formula  system  method  remark  reaction energy (each species adsorbed separately) [eV]
HCN* → CH* + N* on Ru(0001) precovered with 9.8 × 10¹⁴ CH cm⁻²  slab area 1.02 × 10⁻¹⁴ cm² per cell  optB88-vdW//rev-vdW-DF2  not checked against measurements  -0.59